Q: What does a collision-limit estimate on r2SCAN-D4//PBE0-D3(BJ) give for the gas-phase reaction Cu(dmp) → Cu + dmp (dmp: 3-dimethylaminopropyl) (remark: not checked against measurements)?
A: The upper-bound log10 k(p→∞) at 200 °C, with k in s⁻¹ is -10.0, the upper-bound log10 k(p→∞) at 300 °C, with k in s⁻¹ is -5.2 and the upper-bound log10 k(p→∞) at 400 °C, with k in s⁻¹ is -1.9.

Task: estimate the a collision-limit estimate on PBE0-D3(BJ) result for the gas-phase reaction BH3(py) → BH3 + pyridine (py: pyridine) (remark: not checked against measurements).
Answer: upper-bound log10 k(p→∞) at 200 °C, with k in s⁻¹ 0.6, upper-bound log10 k(p→∞) at 300 °C, with k in s⁻¹ 3.5 and upper-bound log10 k(p→∞) at 400 °C, with k in s⁻¹ 5.6

Q: What does a collision-limit estimate on r2SCAN-D4//PBE0-D3(BJ) give for the gas-phase reaction W(OEt)5 → W(OEt)4 + OEt (remark: not checked against measurements)?
A: The upper-bound log10 k(p→∞) at 200 °C, with k in s⁻¹ is -14.3, the upper-bound log10 k(p→∞) at 300 °C, with k in s⁻¹ is -8.4 and the upper-bound log10 k(p→∞) at 400 °C, with k in s⁻¹ is -4.2.

Q: What does a collision-limit estimate on ωB97M-V//PBE0-D3(BJ) give for the gas-phase reaction Mo(OMe)5 → Mo(OMe)4 + OMe (remark: not checked against measurements; a ground state's spin is unsure)?
A: The upper-bound log10 k(p→∞) at 200 °C, with k in s⁻¹ is -13.6, the upper-bound log10 k(p→∞) at 300 °C, with k in s⁻¹ is -8.1 and the upper-bound log10 k(p→∞) at 400 °C, with k in s⁻¹ is -4.3.

Task: estimate the a collision-limit estimate on PBE0-D3(BJ) result for the gas-phase reaction In(guan) → In + guan (guan: N,N'-diisopropyl-2-dimethylamidoguanidinato) (remark: not checked against measurements; spin-orbit coupling is treated only roughly).
Answer: upper-bound log10 k(p→∞) at 200 °C, with k in s⁻¹ -16.9, upper-bound log10 k(p→∞) at 300 °C, with k in s⁻¹ -11.0 and upper-bound log10 k(p→∞) at 400 °C, with k in s⁻¹ -6.8

Q: What does a collision-limit estimate on r2SCAN-D4//PBE0-D3(BJ) give for the gas-phase reaction VEtCl3 → VCl3 + Et (remark: not checked against measurements)?
A: The upper-bound log10 k(p→∞) at 200 °C, with k in s⁻¹ is -0.3, the upper-bound log10 k(p→∞) at 300 °C, with k in s⁻¹ is 3.1 and the upper-bound log10 k(p→∞) at 400 °C, with k in s⁻¹ is 5.5.

Q: What does a collision-limit estimate on CCSD(T)//PBE0-D3(BJ) give for the gas-phase reaction Sn(CH2Ph)Cl3 → SnCl3 + CH2Ph (remark: not checked against measurements)?
A: The upper-bound log10 k(p→∞) at 200 °C, with k in s⁻¹ is -7.2, the upper-bound log10 k(p→∞) at 300 °C, with k in s⁻¹ is -2.5 and the upper-bound log10 k(p→∞) at 400 °C, with k in s⁻¹ is 0.8.

Task: estimate the a collision-limit estimate on ωB97M-V//PBE0-D3(BJ) result for the gas-phase reaction InMe2(OMe) → InMe2 + OMe (remark: not checked against measurements).
Answer: upper-bound log10 k(p→∞) at 200 °C, with k in s⁻¹ -17.4, upper-bound log10 k(p→∞) at 300 °C, with k in s⁻¹ -11.1 and upper-bound log10 k(p→∞) at 400 °C, with k in s⁻¹ -6.7